amorphous GaZnO_x (Ga/Zn = 1/5), O atom (bonded to 1 Ga and 2 Zn at 1.87 to 2.00 Å), melt-quench model no. 5, without defects by LAK on r²SCAN geometries (remark: such values missed their lab check; a learned potential made the glass) => ¹⁷O quadrupolar coupling constant C_Q 4.82 MHz
unmodified platinum (111), ordered monolayer of the sulfonic acid C18H38O3S (R-SO3H → RSO3* + ½ H2, R = octadecyl), coverage 3.75 molecules nm⁻², 1 per surface cell by BEEF-vdW on rev-vdW-DF2 geometries (remark: not checked against measurements) => monolayer formation energy per molecule from the uncoated substrate and the vapor (negative values favorable) -1.32 eV, bare-surface work function Φ$_0$ 5.93 eV
wurtzite ZnO with Ca on 25% of the cation sites, (0001) film at +3% biaxial strain, one quasi-random Zn36Ca12O48 cell, uniform polarization reversal through the layered hexagonal structure by PBEsol (remark: not checked against measurements) => ferroelectric switching barrier 72.0 meV per formula unit, relative energy of the reversed state (initial state = 0, dopants not redistributed) 2.8 meV per formula unit, P$_s$ along c (ΔP/2) 56.2 μC/cm2
cubic Ta (Im$\bar{3}$m), Ga_Ta at the 71° mixed 1/2⟨111⟩ dislocation, b = 1/2⟨111⟩, line direction ⟨111⟩, slip plane (110), defect spacing of 8.5 Å along the line by PBEsol => Ga nearest-neighbour distance at the dislocation core 2.58 Å, q_Löwdin(Ga) at the dislocation core -0.76 e, separation between the most favourable binding site and the centre of the dislocation core 1.4 Å, excess Voronoi volume of the lowest-energy site, evaluated in the undecorated dislocation core -4.4 %
polar orthorhombic ZrO$_2$ whose cation sites are 6.25% Al and 3.12% Si, with 1.56% of the O sites vacant to compensate, zero stress, one Zr$_{29}$Al$_2$SiO$_{63}$ special quasirandom structure (SQS) by r²SCAN+rVV10 (remark: the polar phase is strongly distorted) => mean bond length of aluminum atoms 1.888 Å
(01$\bar{1}$2) InF$_3$ surface, ligand transfer F* + B(CH3)3 → CH3* + BF(CH3)2, which hands CH3 to a top In atom (originally bonded to 6 F), 1.17 nm² supercell by transition-state theory on ωB97M-V//r²SCAN+rVV10 (remark: r2SCAN+rVV10 missed its lab check on barriers; the products lie above the transition state) => common logarithm of the elementary-step rate constant in s⁻¹ at 150 °C, referenced to the adsorbed state 11.6, common logarithm of the elementary-step rate constant in s⁻¹ at 250 °C, referenced to the adsorbed state 11.9, common logarithm of the elementary-step rate constant in s⁻¹ at 350 °C, referenced to the adsorbed state 12.1
Mo(110), with half a layer of O in threefold hollows (2×1), then modified (added F: 7.2 per nm²), recoil ejection of MoO from the surface, kick along the outward normal to the group MoO as a whole with ligands that it shared with its neighbours, which has 10 Mo-Mo, 1 Mo-F, 1 Mo-O and 2 O-Mo bonds to the surface and whose Mo lies 1.42 Å below the highest atom, 1.12 nm² cell at 0 K, one trajectory after a recoil of 15.35 eV by r²SCAN molecular dynamics => PE gain (t = 10.19 fs) 2.61 eV, PE gain (t = 22 fs) 3.67 eV, PE gain (t = 36.86 fs) 5.80 eV, PE gain (t = 50.81 fs) 7.00 eV, PE gain (t = 65.5 fs) 6.49 eV, PE gain (t = 84.01 fs) 8.50 eV
a free-standing (010) film of 6 cation layers cut from polar orthorhombic (Pca21) Hf0.5Zr0.5O2, polar axis c, Hf and Zr in alternate planes, with 2 × (O added as a peroxide) on each face per 27 Å² cell by HSE06 on r²SCAN+rVV10 geometries (remark: not checked against measurements; the k-mesh can miss a band edge) => bulk-based electron affinity of the surface with the higher vacuum level 4.56 eV, electron affinity measured from the bulk E$_C$ to the lower of the two surface vacuum levels 3.26 eV